{"compound": "outward migration of oxygen at Pd(100)", "system": "O_sub → O_ads at 1.6 atoms nm⁻², minimum-energy sites, subsurface site taken within the first 2.15 Å", "method": "rev-vdW-DF2 + harmonic transition-state theory", "common logarithm of the first-order rate constant (s⁻¹) at 200 °C": 12.4, "common logarithm of the first-order rate constant (s⁻¹) at 300 °C": 12.5, "common logarithm of the first-order rate constant (s⁻¹) at 400 °C": 12.6}
{"compound": "(-111) facet of monoclinic HfO2 hydroxylated to 2.3 terminal and 2.3 bridging OH sites per nm²", "system": "band of the bend of OH bonded to two Hf (the lower in wavenumber of 2 such; 2 modes per cell) at the reacting site before the step OH* + EtSH → SEt* + H2O, lateral cell size 1.3 nm²", "method": "r2SCAN+rVV10", "remark": "not checked against measurements", "IIR per cell (E ⊥ surface) [km/mol]": 59}
{"compound": "isolated slab with 8 metal-atom layers built from bulk ferroelectric Pca21 ZrO2 in the (011) orientation", "system": "polar axis along c, 1×2 cell, F⁻ adsorption on the positive face and F-for-O substitution on the negative face, 3 of each per 76 Å² cell", "method": "one-shot HSE06 on r2SCAN+rVV10 orbitals and geometries", "remark": "not checked against measurements; includes the effect of the field from its faces' net charge; it may have no barrier to the lower form; rough, as the bare film leaves this phase; only metastable", "ΔE_rxn per surface charge pair for bare slab + HF → modified slab + H2O [eV]": -1.771}
{"compound": "surface reaction MoONCl(ads) → MoOCl(ads) + N(ads) on the Mo/N termination of β-Mo2N(001)", "method": "harmonic transition-state theory on rev-vdW-DF2", "remark": "this method missed its lab check on barriers", "log₁₀ of the forward rate constant kf (s⁻¹) at 200 °C": -0.4, "log₁₀ of the forward rate constant kf (s⁻¹) at 300 °C": 1.9, "log₁₀ of the forward rate constant kf (s⁻¹) at 400 °C": 3.6, "lg(k_rev/s⁻¹) at 300 °C, site-normalised, unit coverages": -0.7}
{"compound": "dissociative electron attachment to gas-phase NbOBr2 yielding Br⁻ and NbOBr", "method": "PBE0-D3(BJ)//ωB97X-D3(BJ)", "remark": "not checked against measurements", "0 K thermochemical limit for the reaction [eV]": 0.87}
{"compound": "gas-phase dissociation SiH(OMe)2 → Si(OMe)2 + H", "method": "B2GP-PLYP-D3(BJ)//ωB97X-D3(BJ)", "remark": "not checked against measurements", "ΔE_diss(0 K) [eV]": 1.70}
{"compound": "V_O near the a-Al2O3/a-InGa3Zn2O8 interface", "system": "0.7 Å into the amorphous Al2O3 from interface 1, total charge +1, reaction: H in the O vacancy → the vacancy + H on a nearby anion", "method": "r2SCAN", "remark": "one path at one site in one model; only H's modes are counted; not checked against measurements", "zero-point vibrational energy (ZPVE) correction to the forward barrier height, with H [eV]": -0.079, "ZPE(TS) − ZPE(initial state), D isotope [eV]": -0.056, "zero-point energy correction to the reverse barrier for hydrogen [eV]": -0.160, "ΔZPE‡_rev (D) [eV]": -0.114, "zero-point energy contribution to ΔE of reaction, with hydrogen [eV]": 0.082, "reaction-energy shift from zero-point motion for ²H [eV]": 0.058}
{"compound": "CH3CC adsorbed on Si-terminated Mo5Si3(110)", "method": "rev-vdW-DF2", "remark": "this method missed its lab check", "ΔE_form (ref. CH4(g) and H2(g)) [eV]": 3.03}
{"compound": "Al0.67Sc0.33N in the flat-layer P6_3/mmc-type hexagonal structure (planarity imposed), 16.7% of cation sites occupied by La", "system": "pinned to the wurtzite polymorph's (0001) surface mesh, biaxial in-plane strain of -2%, cation disorder from a single Al24Sc16La8N48 SQS", "method": "r2SCAN+rVV10", "mean Bader net atomic charge on aluminum [e]": 2.48, "mean Bader net atomic charge on scandium [e]": 1.86, "mean Bader net atomic charge on lanthanum [e]": 1.76, "mean Bader net atomic charge on nitrogen [e]": -2.15}
{"compound": "ordered Hf0.5Zr0.5O2", "space_group": "Pc", "system": "defect pair of a F dopant on an O site and a Hf-site vacancy, polar orthorhombic phase, Hf and Zr in alternate (001) planes, charge -3, on the O site with 2 Hf at 2.04 to 2.13 Å and 1 Zr at 2.17 Å, atom: O with 2 Zr at 2.04 to 2.16 Å and 1 Hf at 2.06 Å, 2.4 Å from the defect", "method": "HSE06 ΔSCF on r2SCAN geometries", "remark": "such values missed their lab check", "O 1s core-level shift relative to the same site in the perfect crystal [eV]": -1.23, "O 1s core-level shift with respect to the site-averaged pristine bulk value [eV]": -0.98}
{"compound": "hydrogenated amorphous silicon carbonitride (a-SiCN:H, 39 at.% H, Si36N22C28H54 cell)", "system": "reaction Si-CH3 + HCl → Si-Cl + CH4 of one molecule with one Si-CH3 bond, at the bond with the most stable TS found", "method": "PBE0-D3(BJ) on r2SCAN+rVV10 geometries", "remark": "barely checked against measurements; the glass is a bond-switching model; probably about 0.2 eV too low, to judge by coupled cluster on molecules; a higher saddle may lie on the way", "activation energy relative to the molecule's lowest-energy state next to the bond [eV]": 0.94}
{"compound": "H-loss step CH3CH2CH* → CH3CH2C* + H* on the ScSi(010) slab (Sc/Si-terminated, bulk cell edges c < a < b)", "method": "harmonic transition-state theory on r2SCAN+rVV10//rev-vdW-DF2", "remark": "the same calculation in rev-vdW-DF2 missed its lab check on barriers; the program warned about an electronic state", "log₁₀ of the forward rate constant kf (s⁻¹) at 200 °C": 4.3, "log₁₀ of the forward rate constant kf (s⁻¹) at 300 °C": 5.9, "log₁₀ of the forward rate constant kf (s⁻¹) at 400 °C": 7.0, "lg(k_rev/s⁻¹) at 300 °C, site-normalised, unit coverages": 3.7}